DFT results

BiCu3S4 (I-42m) was studied in r2SCAN (remark: without LO-TO splitting), where its highest optical phonon frequency at Γ equals 295 cm⁻¹.

MnCoGe (Pnma) was studied in r2SCAN, where its direction-averaged coefficient of linear thermal expansion (CLTE) at room temperature equals 12.4 ×10⁻⁶ K⁻¹, its mean αL (300–1000 K) equals 13.5 ×10⁻⁶ K⁻¹, its full-QHA average linear expansion coefficient α at room temperature equals 13.4 ×10⁻⁶ K⁻¹, its electronic thermal expansion coefficient αel equals 0.3 ×10⁻⁶ K⁻¹, its mode-averaged Grüneisen parameter ⟨γ⟩ at room temperature equals 1.70 and its (∂P/∂T)_V at room temperature equals 5.0 MPa/K.

Within HSE06 + SOC, electrons in the conduction band of orthorhombic K₂ZnSi₂O₆ (#20) is found to have a Seebeck coefficient at 900 K and a carrier concentration of 1e+18 cm⁻³ of -536 μV K⁻¹, a Seebeck coefficient at 900 K and a carrier concentration of 1e+19 cm⁻³ of -340 μV K⁻¹ and a Seebeck coefficient at 900 K and a carrier concentration of 1e+20 cm⁻³ of -158 μV K⁻¹.

Within r2SCAN, trigonal YAlTeO₆ (#163) is found to have a dimensionless Fröhlich coupling strength for electrons of 2.25, a polaronic binding energy of a conduction electron of 162 meV, an e⁻ polaron eff. mass of 0.93 m₀, a hole polaron coupling constant (Froehlich alpha) of 6.08 and a mean longitudinal optical phonon energy of 70 meV.

Within PBEsol, Co2MnSi (P4/mmm) is found to have a room-temperature resistivity of 7.2 micro-ohm cm. Experimentally, Co2MnSi (full-Heusler, Fm-3m) has a resistivity of 21.7 μΩ cm (300 K, given as conductivity).

tetragonal ordered Cs₀.₅Li₀.₅Br (#129) was studied in r2SCAN+rVV10, where its Cs-projected ⟨ωph⟩ equals 55 cm⁻¹, its Li-projected ⟨ωph⟩ equals 260 cm⁻¹ and its Br-projected ⟨ωph⟩ equals 81 cm⁻¹.

cubic yttrium oxyfluoride (#216) was studied in r2SCAN (remark: signs depend on the cell's orientation), where its Pockels tensor component r41 (electronic part) equals -2.08 pm/V.

Within r2SCAN, yavapaiite-type BaGe(PO₄)₂ (at 300 K) is found to have a median MFP of heat-carrying phonons of 7.1 nm, a median phonon group velocity (heat-carrying modes) of 2.9 km/s and a τ_median of heat-conducting phonons of 2.7 ps.

Within r2SCAN + SOC, electrons in the conduction band of tetragonal AgZn₂AlTe₄ (#121) is found to have a Seebeck coefficient at 600 K and a carrier concentration of 1e+18 cm⁻³ of -340 μV K⁻¹, a Seebeck coefficient at 600 K and a carrier concentration of 1e+19 cm⁻³ of -170 μV K⁻¹ and a Seebeck coefficient at 600 K and a carrier concentration of 1e+20 cm⁻³ of -102 μV K⁻¹.

Within r2SCAN+rVV10, K2S2 (P-62m) is found to have a one-dimensional rms displacement of K atoms at 0 K of 0.064 Å and a one-dimensional rms displacement of S atoms at 0 K of 0.064 Å.

Within r2SCAN + SOC, holes in Ag2HgGeTe2Se2 (C2) (remark: The undoped crystal's own electrons and holes change the coefficient by 10 μV/K or more up to 10¹⁸ per cm³ at 300 K, up to 10¹⁹ at 600 K and up to 10²⁰ at 900 K, and the second set's often at heavier doping and lower temperature too. Those values, of which some even have their sign reversed, hang on the gap, and on giving electrons and holes the same relaxation time. r2SCAN usually makes a gap too narrow. HSE06 gives these bands a gap of 0.46 eV) is found to have a Seebeck coefficient at room temperature and a carrier concentration of 1e+18 cm⁻³ of 312 μV K⁻¹, a Seebeck coefficient at room temperature and a carrier concentration of 1e+19 cm⁻³ of 222 μV K⁻¹, a Seebeck coefficient at room temperature and a carrier concentration of 1e+20 cm⁻³ of 117 μV K⁻¹ and a Seebeck coefficient at room temperature and a carrier concentration of 1e+21 cm⁻³ of 61 μV K⁻¹.

Within r2SCAN, hexagonal La₃MnInS₇ (#173) (at 600 K) is found to have a size of cubic forces relative to harmonic forces in per cent for classical thermal motion of 27, a percentage contribution of four-phonon processes to the scattering of heat-carrying phonons of 10 and a coherence contribution to lattice thermal conductivity in percent of 34.

Within r2SCAN+U, rhombohedral Ni₂InSbO₆ (#146) is found to have a spontaneous polarization of 82.2 μC/cm², an upper limit of the energy barrier to polarisation reversal of 209 meV per atom, an upper limit on the depth of the polar energy well of 67.7 meV per atom, an upper limit on the intrinsic ferroelectric switching field Esw of 120 MV/cm and an excess energy of the non-polar reference phase over the polar crystal of 67.7 meV per atom.

monoclinic PbSe₂O₅ (lead diselenite) (#14) (at 300 K) was studied in r2SCAN, where its lattice thermal conductivity equals 0.70 W/mK, its κ_lat without phonon-isotope scattering equals 0.71 W/mK, its κ_lat (grain size 100 nm) equals 0.64 W/mK, its phonon thermal diffusivity Dph equals 0.34 mm²/s, its CV/V equals 2.05 MJ/(m³ K) and its heat-capacity-weighted anharmonic linewidth (% of frequency) equals 6.4.

Electrons in the conduction band of monoclinic CaS₃O₁₀ (#14) was studied in r2SCAN + SOC, where its largest ratio of power factor to scattering time at room temperature equals 3.2 ×10¹⁰ W/(m K² s), its largest ratio of power factor to scattering time at 600 K equals 5.0 ×10¹⁰ W/(m K² s) and its largest ratio of power factor to scattering time at 900 K equals 5.0 ×10¹⁰ W/(m K² s).

hexagonal BaO (barium monoxide) (#194) (at 300 K) was studied in r2SCAN+rVV10, where its lattice thermal conductivity along the a axis within a single 100 nm grain equals 3.6 W/mK, its κL along b in a single 100 nm grain equals 3.6 W/mK and its κL along c in a single 100 nm grain equals 6.4 W/mK.